Calculated properties

| Compound | Symmetry | Case | Theory | Remark | Substitution energy [eV] |
|---|---|---|---|---|---|
| CsRb2MgBr5 | Immm | Ca substituting for Rb, 1 in 8 | LDA | doubtful: it includes the strain energy of another functional's geometry | 1.23 |
| Pt5Se8Te2 | P-1, no. 2 | Cl_Se center (site 1 of 4), 1 out of 16 | SevenNet-l3i5 (machine-learned potential) | doubtful: it includes the strain energy of another functional's geometry | 0.16 |
| HgCu2GeSSe3 | Cm, no. 8 | Ag_Cu center, 1 out of 8 | MACE-MPA-0 (machine-learned potential) | - | 0.26 |
| Ru2LaMgGe2 | P4mm, no. 99 | Ni_Ru center, 1 out of 8 | PBEsol | - | 0.29 |
| Al3Cu2Sr | Cmcm, no. 63 | Si_Al center (7-fold site), 1 out of 12 | PET-MAD-S 1.6 (machine-learned potential) | - | 0.14 |
| enargite Cu3AsS4 | - | Sb_Cu center (site 1 of 2), 1 out of 12 | r²SCAN | - | 1.85 |
| 4Ha-TaSe2 | - | Sr_Ta center (site 3 of 3), 1 out of 16 | r2SCAN+D3(BJ)-ATM+SOC | doubtful: it includes the strain energy of another functional's geometry | 1.69 |
| Hf2STe3 | Pm, no. 6 | As_Te center (site 2 of 3), 1 out of 12 | BEEF-vdW | - | 0.89 |
| BC8 Si | - | Ti_Si center, 1 out of 64 | rMS-RPBEl | doubtful: it includes the strain energy of another functional's geometry | 1.01 |
| Ru3HfSc2 | P-3m1, no. 164 | Ni_Ru center (next to 1 Hf and 7 Sc), 1 out of 18 | HSE06 | doubtful: it includes the strain energy of another functional's geometry | 0.00 |
| Cu2HgSnTe4 | I-42m | Cd substituting for Cu, 1 in 8 | PBEsol | - | -0.19 |
| Ti3NiS6 | P-31c | Sn substituting for Ni, 1 in 4 | SevenNet-l3i5 (machine-learned potential) | - | -0.13 |
| Al5Ag4Ni | Pm, no. 6 | Si_Al center (site 1 of 5), 1 out of 20 | BEEF-vdW | - | 0.91 |
| GaSiTe4 | I-4, no. 82 | Br_Te center, 1 out of 20 | r²SCAN | - | -1.12 |
| ScCaAsO | Pmma, no. 51 | S_O center, 1 out of 8 | HSE06 | doubtful: it includes the strain energy of another functional's geometry | 3.45 |
| BaSb2B2O7 | R32, no. 155 | Ge_Sb center, 1 out of 8 | MACE-MPA-0+D3(BJ) (machine-learned potential) | - | -0.08 |
| In3Te4 | R-3m | Pb substituting for In (site 1 of 2), 1 in 12 | HSE06+D3(BJ) | doubtful: it includes the strain energy of another functional's geometry | 0.22 |
| Zn2Cd3Mg3S8 | P-4, no. 81 | Ag_Mg center (site 1 of 2), 1 out of 6 | r²SCAN | - | 3.91 |
| AlRbC2O6 | R-3, no. 148 | Ge_Al center, 1 out of 4 | PBEsol | - | 5.60 |
| TaZrN3 | Pnma, no. 62 | Ge_Ta center, 1 out of 8 | r²SCAN | - | 5.50 |
| stannite SnZnCu2Se4 | - | Si_Sn center, 1 out of 4 | HSE06 | doubtful: it includes the strain energy of another functional's geometry | -0.07 |
| HfSn2PtSe8 | - | Sb substituting for Sn (site 2 of 2) in a sheet, 1 in 6 | HSE06 | doubtful: it includes the strain energy of another functional's geometry | 0.98 |
| Ga4GeSb2Te | I-42m, no. 121 | In_Ga center, 1 out of 16 | PBEsol | - | 0.20 |
| Ru5Zr4Y | P4/mmm, no. 123 | Sc_Y center, 1 out of 4 | PBEsol | - | -0.50 |